isolated neutral Cl–Ta atom pair, spin-polarized (unrestricted), lowest state found
functional: scalar-relativistic PBE0
remark: unlike r2SCAN's
net number of unpaired spins at a separation of 0.7 Å: 0.00
net number of unpaired spins at a separation of 1.2 Å: 2
net number of unpaired spins at a separation of 1.3 Å: 2
net number of unpaired spins at a separation of 1.4 Å: 2
net number of unpaired spins at a separation of 1.5 Å: 2
net number of unpaired spins at a separation of 1.6 Å: 2

the aqueous cleavage of the Si-O bond of SiH2(OH)-OSiH3 (a cluster model of hydrogen silsesquioxane) by HF2⁻, 3 further explicit waters, etchant at 1 mol/L, associative path
functional: ωB97M-V/C-PCM//B3LYP-D4
remark: this method missed its lab check
Gibbs free energy barrier at 25 °C (largest rise from the reactants or any preceding minimum): 43.9 kJ mol⁻¹
log10(k_Eyring/s⁻¹) per bond at 25 °C with 1 mol/L etchant: 5.1

polar orthorhombic (Pca21) Hf0.5Zr0.5O2 with Mg on 3.12% of the cation sites and compensating vacancies on 1.56% of the O sites, (111) film at +3% biaxial strain, one quasi-random Zr16Hf15MgO63 cell, lowest unconstrained path found for polarization reversal in 32 formula units
functional: r2SCAN+rVV10
V/N_cation at the transition state: 34.51 Å3
calculated energy gap (at the transition state): 4.12 eV

cerium-doped HfO2 in the polar Pca2_1 phase, Ce on 6.25% of cation sites, (111) film biaxially strained by +3%, one Hf30Ce2O64 SQS, P reversal in 32 f.u., lowest path found, path unconstrained
functional: r²SCAN
remark: not checked against measurements
switching barrier Eb: 19.3 meV per formula unit

aqueous oxidation of the Si-Si bond of Si(OH)-Si across the dimer of a nine-atom cage cut from Si(100) and capped with H (a cluster model of silicon) by peracetic acid, explicit solvation by 3 extra waters, 1 molar etchant, oxidation in more than one elementary step
functional: r2SCAN-D4/SMD//B3LYP-D4
remark: this method missed its lab check
Gibbs energy change ΔG for forming the prereaction complex from the separated reactants at 25 °C: 11.4 kJ mol⁻¹
ΔG of the adduct intermediate with respect to the separate reactants at 25 °C: 52.9 kJ mol⁻¹
G(TS2) − G(separated reactants) at 25 °C (TS2: Si–O formation, Si–Si and O–O cleavage): 43.2 kJ mol⁻¹
G_rel of the product complex (25 °C, reference: infinitely separated reactants): -483.0 kJ mol⁻¹

HfO2, orthorhombic Pbca, antipolar, V_O site fraction 1.56%, uncompensated, constrained to polar-phase (111) (ε_biaxial = +2%), own most stable orientation, Hf32O63 per cell
functional: HSE06 on r2SCAN+rVV10 geometries
remark: not checked against measurements
energy above the polar Pca2_1 film: -4.0 meV per formula unit

zincblende boron monoarsenide, molybdenum at the boron position, -1 charge state, 1 × 10²⁰ defects per cm³, excluding phonon scattering by free carriers
functional: PBEsol (partly with r2SCAN force constants) + T-matrix and Boltzmann transport
remark: the same calculation in r2SCAN missed its lab check on dopants that give free carriers; from a small supercell, whose images affect the defect strongly
average phonon-defect relaxation rate 1/τ at 1.5 THz, mass mismatch only: 0.40 ns⁻¹
average phonon-defect relaxation rate 1/τ at 2 THz, mass mismatch only: 1.6 ns⁻¹
average phonon-defect relaxation rate 1/τ at 3 THz, mass mismatch only: 20 ns⁻¹
average phonon-defect relaxation rate 1/τ at 4 THz, mass mismatch only: 82 ns⁻¹
average phonon-defect relaxation rate 1/τ at 6 THz, mass mismatch only: 26 ns⁻¹
average phonon-defect relaxation rate 1/τ at 8 THz, mass mismatch only: 26 ns⁻¹

outward N diffusion at IrSi(011) (Si-terminated), axes b < a < c, 1.3 N atoms/nm², from its most stable site up to 2.15 Å deep to that on the surface
functional: BEEF-vdW + harmonic transition-state theory on rescaled rev-vdW-DF2 geometries and vibrations
remark: not checked against measurements; a whole plane shifted sideways, so it may depend on the slab's size
common logarithm of the first-order rate constant (s⁻¹) at 200 °C: 6.0
common logarithm of the first-order rate constant (s⁻¹) at 300 °C: 7.3
common logarithm of the first-order rate constant (s⁻¹) at 400 °C: 8.2

single H2O inserted into amorphous In-Ga-Zn oxide (1:3:2 cation ratio) as an intact molecule or an OH pair
functional: HISS
remark: a learned potential made the glass; not checked against measurements, and a related check on crystals missed
standard deviation over sites beside voids of the energy as two hydroxyls less that as the whole molecule: 0.51 eV

ML NbOCl2 (structure type: NbOI2), at -2% strain along the halogen-bridged axis with the other axis held, relaxed from a polar start
functional: HSE06 on r2SCAN+rVV10 geometries
remark: not checked against measurements
in-plane 2D electric polarization: 145 pC/m
metal-ion effective charge averaged over its polar off-centering: 9.6 e

amorphous HfO2 with 6.7 OH per nm², after replacing 3.3 OH per nm² by Br, reaction OH(surface) + HBr(g) → Br(surface) + H2O(g), 1.20 nm² cell
functional: RPBE//r2SCAN+rVV10
remark: not checked against measurements; a rebuilt layer, which a real surface needn't reach; one patch of a glass that a learned potential made
integral reaction energy at this coverage, averaged from zero coverage: -0.36 eV
average reaction energy from 1.7 per nm² to this coverage: -0.16 eV

C [Fd-3m], Ir on C's site, in its lowest form at each charge
functional: HSE06
change in defect formation energy at -1.5% volumetric strain under hydrostatic deformation, charge state +1, Fermi level at the VBM: 586 meV
change in defect formation energy at +1.5% volumetric strain under hydrostatic deformation, charge state +1, Fermi level at the VBM: -568 meV
formation energy shift for q = +1 at EF = EV under -2% in-plane biaxial strain on (001), energetically preferred orientation: 1539 meV
formation energy shift for q = +1 at EF = EV under +2% in-plane biaxial strain on (001), energetically preferred orientation: -1060 meV
change in defect formation energy at -1% strain under uniaxial stress along [110] for charge state +1, most favorable orientation, Fermi level at the VBM: 391 meV
change in defect formation energy at +1% strain under uniaxial stress along [110] for charge state +1, most favorable orientation, Fermi level at the VBM: -269 meV

non-crystalline In–Ga–Zn oxide with [In]:[Ga]:[Zn] = 3:1:2, In atom (bonded to 6 O at 2.05 to 2.41 Å), quenched sample no. 4, free of defects
functional: r²SCAN
remark: such values missed their lab check, which had only other elements; a learned potential made the glass; the sign means little, as η is near 1
¹¹⁵In nuclear quadrupole coupling constant (C_Q): -306 MHz
quadrupolar asymmetry: 0.99

CoCl* → Co* + Cl* step on the (100) surface of CoSi with mixed Co/Si termination
functional: r2SCAN+rVV10//rev-vdW-DF2
remark: this method puts whole depositions too far uphill; the energy of spin polarization is rev-vdW-DF2's; the slab's lower magnetic state isn't used
reaction energy at infinite separation of the adsorbed species: 0.90 eV

AlEt3 adsorbed on bare TiN(100), coverage 0.86 per nm², intact
functional: r2SCAN+rVV10
remark: this method missed its lab check; counts from the monomer, though the vapour can be largely dimers
adsorption energy, defined as E(adsorbate/surface) − E(surface) − E(free adsorbate): -2.32 eV

bare Si(001)-2×1, band of the bend of SiH bonded to C and two Cl (2 modes per cell) at the reacting site after the step SiH2Cl2(g) → SiHCl2* + H* (at the two atoms of one dimer (bare Si and bare C)), 2.4 nm² per periodic cell
functional: rev-vdW-DF2
remark: the product may have lower forms
intensity-weighted mean harmonic frequency: 763 cm^-1

CH3N(CH3)CH2CN(CH3)CH3(ads) → CH3N(CH3)CH2C(ads) + N(CH3)2(ads) on mixed-terminated (Al/Ni) NiAl(110)
functional: rev-vdW-DF2
remark: not checked against measurements
reaction energy at infinite separation of the adsorbed species: -0.20 eV

amorphous HfO2 on amorphous In2O3, O atom (bonded to 3 Hf at 1.95 to 2.63 Å; 1.7 Å into the amorphous HfO2 from the interface) in a stack
functional: HSE06
remark: one small model of the interface
ground-state O partial charge from intrinsic atomic orbitals: -0.74 e

isolated neutral C–Ni atom pair, lowest potential curve found, separated-atom asymptote set to zero
functional: scalar-relativistic ωB97M-V
remark: not checked against measurements
energy relative to the separated atoms at R = 0.8 Å: 50.93 eV
energy relative to the separated atoms at R = 0.9 Å: 27.82 eV
energy relative to the separated atoms at R = 1 Å: 14.72 eV
energy relative to the separated atoms at R = 1.1 Å: 6.874 eV
energy relative to the separated atoms at R = 1.2 Å: 2.120 eV
energy relative to the separated atoms at R = 1.3 Å: -0.673 eV

CHCHCO* on Ru(0001)
functional: rev-vdW-DF2
Bader charge on the adsorbate (net): -0.94 e
Δφ on adsorption at 1.02 nm² per adsorbate: -0.18 eV
highest adsorbate normal-mode frequency (harmonic approximation): 3022 cm^-1

180° polarization domain wall on the (010) plane of orthorhombic Hf0.821Y0.089Nb0.089O2 (space group No. 29, Pca2_1), tetragonal component switched, polar layers matched across the boundary, locally orthorhombic Pbca, one sample of random alloy disorder on 168 sites
functional: r2SCAN+rVV10
a-axis lattice parameter (single domain): 5.245 Å
lattice constant b (of a single domain): 5.034 Å
lattice parameter c of a single domain: 5.060 Å

Ge (germanium) [No. 227], under (110)[001] shear, all other stress components relaxed
functional: PBEsol
remark: the same calculation in r2SCAN missed its lab check
theoretical strength in shear τth (first local maximum of the Cauchy stress): 10.4 GPa

Lu2Zn17 [No. 166], cell and coordinates from the r²SCAN meta-GGA
functional: LAK
⟨vF⟩: 8.00 ×10⁵ m/s

gas-phase reaction Al(CH3CH(CH3)O)(CH3)2 + cyclo[NHSiH2NHSiH2] → Al(cyclo[NSiH2NHSiH2])(CH3)2 + CH3CH(CH3)OH, second reactant: a molecular model of a silazane ring of two Si; surface modeled: silicon nitride
functional: r2SCAN-D4//ωB97X-D3(BJ)
remark: not checked against measurements; a structure keeps a stray imaginary mode
H(products) − H(reactants) at 298 K: 24.0 kJ mol⁻¹

fcc elemental rhodium, nickel–vacancy pair, at the lowest point of the migration energy curve
functional: r²SCAN
remark: the same calculation in PBEsol missed its lab check
P_min, lowest principal value of the elastic dipole tensor Pij (P > 0 for expansion): -13.1 eV
P2, elastic dipole tensor eigenvalue with P1 ≤ P2 ≤ P3 (positive for expansion): -13.0 eV
highest principal component of the elastic dipole tensor, P_max (positive for expansion of the host): -11.5 eV

the gas-phase ion-pair formation e⁻ + B(OEt) → B⁻ + OEt⁺ (rearranged) + e⁻
functional: r2SCAN-D4//ωB97X-D3(BJ)
remark: not checked against measurements
thermodynamic threshold energy at 0 K: 11.89 eV

uncharged aqueous species [MoOCl(OH)2(H2O)2], distorted Oh, 2S+1 = 2
functional: B3LYP-D4/C-PCM with no outer waters
d(Mo–Cl): 2.431 Å
d(Mo–O_oxo): 1.683 Å
minimum Mo–OH bond distance: 1.929 Å
greatest molybdenum–oxygen distance to coordinated OH⁻: 1.937 Å
r_min(Mo–O_water): 2.206 Å
longest Mo–O(aqua) distance: 2.406 Å

non-crystalline In–Ga–Zn oxide with [In]:[Ga]:[Zn] = 1:1:2, Ga atom (neighbours O at 1.77, 1.83, 1.86 and 2.06 Å; nearest metal Ga at 2.74 Å; 3.21 Å from the defect) at an O vacancy (charge +2; the missing O was bonded to 2 Ga and 1 Zn; nearest metals Zn at 1.9 Å, Ga at 2.2 Å, Zn at 2.5 Å, Zn at 2.6 Å and Ga at 2.9 Å)
functional: LAK ΔSCF on r2SCAN geometries
remark: not checked against measurements; a learned potential made the glass; includes a lasting rearrangement of the glass; without the cell's charged background, about 0.2 eV higher per unit of positive charge
XPS chemical shift ΔEb of the Ga 2p level relative to its mean in the defect-free film: 0.26 eV

Mo vacancy on Al/Mo-terminated A15 Mo3Al(100), bulk-truncated surface, most stable termination
functional: RPBE + transition-state theory with r2SCAN vibrations
remark: the same calculation in r2SCAN missed its lab check on pure metals' adatoms; a lower path may exist; this ideal face wouldn't be stable in equilibrium
common logarithm of the diffusion constant of an individual defect in cm² s⁻¹ at 300 °C along the faster of two perpendicular surface axes: -13.4
log10 of the surface mass-transport diffusivity δD (cm³/s) at 100 °C along the faster of two perpendicular surface axes of the stoichiometric crystal: -40.6
log10 of the surface mass-transport diffusivity δD (cm³/s) at 300 °C along the faster of two perpendicular surface axes of the stoichiometric crystal: -29.5
log10 of the surface mass-transport diffusivity δD (cm³/s) at 400 °C along the faster of two perpendicular surface axes of the stoichiometric crystal: -26.4

gas-phase reaction AlCl2(acac) → AlCl(acac) + Cl, acac: acetylacetonato
functional: r2SCAN-D4//PBE0-D3(BJ)
remark: not checked against measurements
bond dissociation energy at 298 K (as an enthalpy): 518.3 kJ mol⁻¹

WC (tungsten monocarbide) [No. 187], WC-type, uniaxial tension along [2-1-10], other stress components relaxed
functional: PBEsol
remark: the same calculation in r2SCAN missed its lab check
theoretical tensile strength, taken at the first true-stress peak: 66.3 GPa

CCCC(a) → 2 C2(a) step on a tetragonal MoSi2(112) slab with Si termination
functional: rev-vdW-DF2
remark: this method missed its lab check; the saddle has no imaginary mode on a rigid slab; the surface itself rearranges; the barrier may be too low, as DFT didn't follow the whole path
energy barrier for the surface reaction from the adsorbed initial state: 1.86 eV